{"formula": "Ni2PtFeMn2", "sg": "P4mm", "xc": "optB88-vdW", "mean density of states in a window of roughly ±0.2 eV centred on EF [states/eV per atom]": 0.737, "degree of spin polarisation around EF [%]": -45.46, "largest atomic spin magnetic moment [μB]": 3.466}
{"formula": "PdNi2BiIn6", "sg": "Pm", "xc": "r²SCAN", "mean density of states in a window of roughly ±0.2 eV centred on EF [states/eV per atom]": 0.405}
{"formula": "In3BN2P2", "sg": "P3m1", "case": "pressurized to 6 GPa", "xc": "r2SCAN+D3(BJ)", "mean density of states in a window of roughly ±0.2 eV centred on EF [states/eV per atom]": 0.079}
{"formula": "Ga5N4Sb", "sg": "R3m", "xc": "LDA", "mean density of states in a window of roughly ±0.2 eV centred on EF [states/eV per atom]": 0.113}
{"formula": "ordered LaCuAl0.5Ga2.5", "sg": "Amm2", "xc": "HISS", "mean density of states in a window of roughly ±0.2 eV centred on EF [states/eV per atom]": 0.266}
{"formula": "Ge2SnTe4", "sg": "C2/m", "case": "(001) plane strained biaxially by -0.8%", "xc": "GGA-PBEsol", "mean density of states in a window of roughly ±0.2 eV centred on EF [states/eV per atom]": 0.368, "strain energy [meV/atom]": 0.868, "mean biaxial stress (tension positive) [GPa]": -0.556}
{"formula": "Bi6AgCo", "sg": "R-3", "xc": "GGA-PBEsol", "mean density of states in a window of roughly ±0.2 eV centred on EF [states/eV per atom]": 0.694, "C11 [GPa]": 73.56, "C12 [GPa]": 70.17, "C13 [GPa]": 51.24, "C33 [GPa]": 58.13, "C44 [GPa]": 21.42}
{"formula": "ZnPb2NSb", "sg": "P21/m", "xc": "r²SCAN", "remark": "doubtful", "mean density of states in a window of roughly ±0.2 eV centred on EF [states/eV per atom]": 0.305}
{"formula": "VHfS2Se2", "sg": "P-3m1", "case": "keeping the HfTaS2Se2 lattice", "xc": "rVV10", "mean density of states in a window of roughly ±0.2 eV centred on EF [states/eV per atom]": 0.310, "degree of spin polarisation around EF [%]": 80.94, "Voigt–Reuss–Hill shear modulus [GPa]": 19.85, "Hill-averaged Young's modulus [GPa]": 49.22, "C11 [GPa]": 108.2, "C12 [GPa]": 30.40}
{"formula": "RuRbO3", "sg": "R-3m", "xc": "r²SCAN", "mean density of states in a window of roughly ±0.2 eV centred on EF [states/eV per atom]": 0.487}
{"formula": "Hf3TiCr2Si4", "sg": "Amm2", "case": "-1% uniaxial strain along [100]", "xc": "r²SCAN", "mean density of states in a window of roughly ±0.2 eV centred on EF [states/eV per atom]": 0.433, "strain energy [meV/atom]": 0.966, "uniaxial stress (tension positive) [GPa]": -2.038}
{"formula": "CsCl-type lanthanum antimonide", "xc": "MS-PBEl", "mean density of states in a window of roughly ±0.2 eV centred on EF [states/eV per atom]": 0.716, "average electron speed at the Fermi level [10⁵ m/s]": 3.508}